Computed values

Crystal  Symmetry  Case  Method  Remark  Substitutional energy [eV]
CaAl2Si2  P63/mmc, #194  Ge_Si defect, 1 out of 12  PBEsol  -  -0.26
Au3NbTe4  P-43m, #215  Mg_Au defect, 1 out of 12  optB86b-vdW  doubtful: it includes the strain energy of another functional's geometry  -0.29
Ga3AlSb4  Amm2  As substituting for Sb (next to 4 Ga), 1 in 16  SevenNet-0 (machine-learned potential)  -  -0.31
Sr3Pt7Au2  C2/m, #12  In_Au defect, 1 out of 6  MACE-MPA-0 (machine-learned potential)  -  -0.45
ScCu3Ga2  P63/mmc, #194  Hf_Sc defect, 1 out of 6  r²SCAN+rVV10  doubtful: it includes the strain energy of another functional's geometry  0.34
A15 Ta3Au  -  Re_Ta defect, 1 out of 24  PBEsol  -  0.15
In2Ga2Al3As7  Cm, #8  Cd_Al defect (site 3 of 3), 1 out of 9  PBEsol  -  1.24
Ga2Al3N2P3  P1, #1  Ge_Al defect (site 2 of 3), 1 out of 9  r²SCAN+D3(BJ)  doubtful: it includes the strain energy of another functional's geometry  2.31
Ag2CuSnS4  I-4  Al substituting for Sn, 1 in 4  r²SCAN+D3(BJ)-ATM  -  -1.23
RhNi2Zn3  P4/mmm, #123  Co_Ni defect, 1 out of 8  PET-OMat-S (machine-learned potential)  -  0.57
CsRbAg2ZrTe4  P2  P substituting for Te (site 1 of 2), 1 in 16  LDA  doubtful: it includes the strain energy of another functional's geometry  1.62
CoSn2  I4/mcm, #140  Rh_Co defect, 1 out of 8  r2SCAN  -  -1.36
Zr6SiSb2  P31m  Ta substituting for Zr (12-fold site), 1 in 18  PET-OMat-S (machine-learned potential)  -  0.65
La5Ru2Au  Fmmm, #69  Ni_Ru defect, 1 out of 8  OFR2  doubtful: it includes the strain energy of another functional's geometry  0.23
K2PdF3Cl  Amm2, #38  Cu_Pd defect, 1 out of 4  HSE06  -  -0.61
CdHg5Te6  P1, #1  Cu_Hg defect (site 3 of 5), 1 out of 10  HSE06  doubtful: it includes the strain energy of another functional's geometry  0.60
Ca2PdAu3In2  P3m1  Ba substituting for Ca (14-fold site), 1 in 8  MS-B86bl  doubtful: it includes the strain energy of another functional's geometry  0.79
SrAu3Zn2  P6/mmm  Sn substituting for Zn, 1 in 12  WC  doubtful: it includes the strain energy of another functional's geometry  0.24
ordered Cd0.6Hg0.4Se0.8Te0.2  P1, #1  Zn_Hg defect (next to 2 Se and 2 Te), 1 out of 6  BEEF-vdW  -  -1.07
W3Cr  Fm-3m  V substituting for Cr, 1 in 8  PBEsol  doubtful  -0.71
Mn13Fe3  Amm2, #38  Ni_Fe defect (next to 2 Fe and 10 Mn), 1 out of 6  PET-OMat-S (machine-learned potential)  -  0.05
Sc3GaCN  P-3m1, #164  Ge_Ga defect, 1 out of 6  SevenNet-l3i5 (machine-learned potential)  -  -0.37
MnGaGe  P4/nmm  Si substituting for Ge, 1 in 8  PET-OMat-S (machine-learned potential)  -  -0.23
MgYRh  Pnma, #62  Al_Mg defect, 1 out of 8  optB88-vdW  doubtful: it includes the strain energy of another functional's geometry  -0.95